{"formula": "Au2NiAl intermetallic", "sg": "P4/mmm", "xc": "DFT-r2SCAN", "permittivity at 633 nm (ε1)": 7.6, "permittivity at 633 nm (ε2)": 19}
{"formula": "sodium tungsten fluoride (Na3WF7)", "sg": "Cm", "xc": "r2SCAN+U", "field gradient Vzz (W) [×10²¹ V/m²]": 14.4, "field gradient's asymmetry (W)": 0.93}
{"formula": "Ba2Hg3Sn intermetallic", "sg": "Cm", "xc": "DFT-r2SCAN", "colour CIELAB (L*)": 78, "colour CIELAB (a*)": 3, "colour CIELAB (b*)": 1, "colour CIELAB (C*)": 3}
{"formula": "Ba7Bi2SbO2", "sg": "I4/mmm", "xc": "r2SCAN+rVV10", "unscreened plasma energy of free electrons [eV]": 1.82, "least unscreened plasma energy over polarisations [eV]": 1.20, "lowest plasmon [eV]": 0.96, "width of clear window above plasmon [eV]": 0.00, "sunlight absorbed by an opaque piece [%]": 71, "daylight through a 10 nm film [%]": 48}
{"formula": "barium gold sulfide (Ba2AuS3)", "sg": "Immm", "xc": "r2SCAN+rVV10", "mean Bader basin volume (Ba) [Å³]": 26.8, "mean Bader basin volume (Au) [Å³]": 25.0, "mean Bader basin volume (S) [Å³]": 29.2}
{"formula": "ZnNiCr4O8", "sg": "Cm", "xc": "r2SCAN+U", "distance to the next valence band of its spin [eV]": 0.11}
{"formula": "MgAuAl2 intermetallic", "sg": "Cmcm", "xc": "DFT-r2SCAN", "plasma frequency [eV]": 6.00, "rms Fermi velocity [×10⁵ m/s]": 8.97, "resistivity times mean free path [×10⁻¹⁶ Ω m²]": 13.5, "lowest plasma frequency [eV]": 4.71, "highest plasma frequency [eV]": 6.91, "resistivity times mean free path along best axis [×10⁻¹⁶ Ω m²]": 11.0}
{"formula": "Mn(SO4)Cl", "sg": "C2/c", "xc": "r2SCAN+U", "nearest neighbours (S–O) [Å]": 1.45, "nearest neighbours (Mn–O) [Å]": 1.90, "nearest neighbours (Mn–Cl) [Å]": 2.34}